## ScHf4N4 (I4/m)
r²SCAN results
density of states at the Fermi level: 0.32 per eV per atom